Computed values

* tungsten silicide in P6222: DFT (r2SCAN) shear modulus 192 GPa, E 454 GPa; vs expt.: WSi2 (I4/mmm): shear modulus = 204 GPa, Young's modulus = 467.9 GPa
* ordered Ga0.2Al0.8Sb in Imm2: r2SCAN+rVV10 density 4.50 g/cm^3, decomposition energy (negative if stable) 1 meV/atom, cohesive energy per atom 3.43 eV atom⁻¹
* Be2CoNi (100) surface in Pmc21: DFT (r2SCAN) surface formation energy 2.43 J/m^2
* Mg2C3 in Pnnm: r2SCANh (remark: without LO-TO splitting) ω_max(Γ) 1767 cm^-1
* B12LiMgSc2Ti2 in P6mm: DFT (r2SCAN) formation enthalpy -0.69 eV atom⁻¹
* As4Cl3Ga4H4I in Pm: r2SCAN+rVV10 with independent particles and HSE06's gap, at long wavelengths static birefringence Δn (IPA) 0.304, zero-frequency IPA refractive index n(0) 2.35
* beryllium aluminium oxide in Fd-3m, temperature: 300: Boltzmann equation in PET-MAD, on a structure that the potential relaxed and DFT didn't average κL at 300 K (MLIP, BTE) 41.67 W/m-K, κL along the highest-κL direction (BTE, MLIP, 300 K) 41.67 W/m-K, lattice thermal conductivity along the least conductive direction at 300 K (BTE, machine-learned potential) 41.67 W/m-K, max-to-min anisotropy ratio of the phonon thermal conductivity at 300 K from BTE calculations with a machine-learned force field 1.00, average isotopically pure lattice thermal conductivity at 300 K (BTE, machine-learning potential) 41.77 W/m-K, avg. phonon linewidth/frequency (300 K, BTE, ML potential) 0.49 %; vs expt.: BeAl2O4 (alexandrite, Pnma): thermal conductivity = 0.23 W/(cm K) (300 K)
* BiS4Tl in Pcca, temperature: 900, bands: hse06: Boltzmann transport at a constant relaxation time (r2SCAN's bands fitted to HSE06's, with spin-orbit coupling) S (undoped, T = 900 K) 59 uV/K
* Cl6Cu2Ga2Hg3S2 in P-1: HSEsol (remark: without LO-TO splitting) ω_max(Γ) 410 cm^-1
* CaS3Y2 in P-3m1: DFT (r2SCAN) B0 83 GPa
* Li8TaNb7O24 in R3: r2SCAN with independent particles and HSE06's gap, at 589 nm birefringence Δn at 589 nm for a photon energy below the direct gap 0.097, refractive index at 589 nm (for photon energies below the direct gap) 2.20
* Na2PbSn4Zn in Cc: DFT (r2SCAN) B0 36 GPa
* ScMgGaAl5 in P4/mmm: DFT-PBEsol calculated VBM–CBM gap 0.00 eV
* YZnSi in P63/mmc: DFT (r2SCAN) net spin moment 0.00 μB/atom
* As24B22BeGe in Pmm2, temperature: 300: Boltzmann equation in PET-MAD, on a structure that the potential relaxed and DFT didn't average κL at 300 K (MLIP, BTE) 167.24 W/m-K, κL along the highest-κL direction (BTE, MLIP, 300 K) 223.73 W/m-K, lattice thermal conductivity along the least conductive direction at 300 K (BTE, machine-learned potential) 123.95 W/m-K, max-to-min anisotropy ratio of the phonon thermal conductivity at 300 K from BTE calculations with a machine-learned force field 1.81, average isotopically pure lattice thermal conductivity at 300 K (BTE, machine-learning potential) 177.32 W/m-K, avg. phonon linewidth/frequency (300 K, BTE, ML potential) 0.05 %
* ordered Mg0.625Zn0.375Se2 in R-3, temperature: 300: Boltzmann equation in PET-MAD, on a structure that the potential relaxed and DFT didn't average κL at 300 K (MLIP, BTE) 1.76 W/m-K, κL along the highest-κL direction (BTE, MLIP, 300 K) 1.91 W/m-K, lattice thermal conductivity along the least conductive direction at 300 K (BTE, machine-learned potential) 1.68 W/m-K, max-to-min anisotropy ratio of the phonon thermal conductivity at 300 K from BTE calculations with a machine-learned force field 1.14, average isotopically pure lattice thermal conductivity at 300 K (BTE, machine-learning potential) 1.78 W/m-K, avg. phonon linewidth/frequency (300 K, BTE, ML potential) 2.11 %
* yttrium titanium tantalum oxide (031) surface in P21/c: DFT (r2SCAN) surface formation energy 1.32 J/m^2
* NiO7P2Zn in P21/c: r2SCAN+U density 4.16 g/cm^3, decomposition energy (negative if stable) -3 meV/atom
* Mg3HgSb8 in C222: r2SCAN+rVV10 shear modulus 14 GPa, E 36 GPa
* copper(II) tantalate in Pbcn: r2SCAN+U maximum on-site magnetic moment 0.75 μB, magnetisation μ0M 0.00 T, energy of the lowest non-ferromagnetic order relative to the ferromagnetic state -2 meV per magnetic atom
* Hg2S4Tl2Zn in Ibam: r2SCAN+rVV10 net spin moment 0.00 μB/atom
* Ba2FO4RbSi in I4/mcm: DFT (r2SCAN) formation enthalpy -3.14 eV atom⁻¹
* Al4CuSc in I4/mmm: DFT (r2SCAN) density 3.82 g/cm^3, decomposition energy (negative if stable) 17 meV/atom, cohesive energy per atom 4.11 eV atom⁻¹, total DOS at the Fermi energy 0.24 per eV per atom
* half-Heusler HfIrBi in F-43m: r2SCAN+rVV10 B0 156 GPa